DFT results

## MgGe2 [#136]
r²SCAN results
density of states within about 0.2 eV of the Fermi level: 0.403 states/eV per atom

## Y4Eu4Ba [#139]
LDA results
density of states within about 0.2 eV of the Fermi level: 1.707 states/eV per atom
spin polarisation near the Fermi level: 15.59 %
largest spin moment on one atom: 6.823 μB

## C2H8N6NiS2 [#14]
MGGAC results
electron effective mass: 3.02 m_e

## Bi2InS4Cl [C2/m]
r²SCAN results
elastic Debye temperature: 201.8 K

## Ta3Hf3GeSi2 [#189]
LDA results
volume: 17.0 Å³/atom

## In3RbI4 [#65]
r²SCAN results
volume: 44.7 Å³/atom

## ordered Sr0.5Ca0.5CrO4 [#119]
r²SCAN results
volume: 14.6 Å³/atom

## ordered Rb0.5K0.5HSO3 [#1], uniaxial strain ∥ [001]: -3%
GGA-PBEsol results
energy relative to the unstrained cell: 1.378 meV/atom
uniaxial stress, positive in tension: -0.863 GPa